First-principles data

According to Tersoff (force field), SiGe in P-6m2 (-1.2% biaxial strain in the (10-10) plane) has an energy relative to the unstrained structure of 3.651 meV/atom and a half-trace of the in-plane stress tensor (compression negative) of -2.326 GPa.
At the LDA level, rhombohedral Al4C3 in R-3m (+2.4% uniaxial strain along [0001], other dimensions held) shows an energy relative to the unstrained structure of 7.391 meV/atom and a uniaxial tensile stress (negative in compression) of 8.559 GPa.